Calculated properties

compound  space group  case  functional  result  expt.
Ti5C4N  Cmcm  -  DFT (r2SCAN)  ΔHf -1.20 eV/atom  -
orthorhombic CuS₂Y  Pnma  -  hybrid DFT (HSE06)  calculated Eg^dir 2.74 eV; calculated band gap including spin-orbit coupling 2.66 eV  -
orthorhombic AlCrSb₂  Imm2  (110) face  r2SCAN+rVV10  surface energy 0.99 J/m2  -
LiLaAg15Ga8Al7Se32  P2  compare: mixture  DFT-PBEsol  V_PBEsol 24.47 Å³ per atom; E_f (PBEsol) -0.543 eV/atom  -
high-pressure cubic F₂Pd  -  -  r2SCAN0  calculated Eg^dir 4.77 eV; ρ_calc 6.39 g/cm^3; E_hull (compound itself excluded from the hull) -279 meV/atom  F2Pd (tetragonal, P42/mnm): density 5.76 g/cm³ (298 K)
triclinic Ba₂O₁₂Re₂W  P1̄  -  DFT (r2SCAN)  calculated E_gap 3.25 eV  -
tetragonal Mn₂Si₂Y  I4/mmm  (001) face  DFT (r2SCAN)  Ead (intact NH₃, r2SCAN) -0.87 eV  -
monoclinic AlMgNaTe₄Zn  Pc  -  DFT (r2SCAN)  modulus of elasticity in shear 12 GPa; elastic modulus 32 GPa  -